DFT results

GGA-PBEsol gives Pt3BiSb2(150) (Cmcm) a work function Φ of 4.50 eV. r²SCAN gives CaSn(111) (Cmcm) a work function Φ of 3.71 eV. r²SCAN gives La2NS(11-28) (P6_3/mmc) a work function Φ of 2.17 eV. r²SCAN predicts that Hf2GaAl(211) (P4/mmm) has a work function Φ of 3.87 eV.